Compound  Space group  Method  Remark  Result
Cr1 O7 V1 Y1  P1  r2SCAN+U  -  calculated energy band gap 2.4 eV
Sc2Fe  I4/mmm  r2SCAN  the magnetic order is undecided  maximum local magnetic moment 0.37 μ_B; saturation magnetisation μ_0M_s 0.00 T; unsigned degree of spin polarisation at E_F 0.0 %; energy gain of the FM state over the most stable alternative spin configuration -3 meV per magnetic atom